DFT results

| Compound | Space group | System | Theory | Calculated electronic band gap [eV] |
|---|---|---|---|---|
| TaPb2FeO6 | #225 | - | DFT (LDA) | 0.0 |
| SnAu4Sb | #146 | at 8 GPa | RPBE | 0.0 |